DFT results

Compound  Symmetry  Theory  Remark  Highest optical phonon frequency at Γ [cm^-1]
Sn₃Ge₈Pb  P3m1, #156  r²SCAN  without LO-TO splitting  265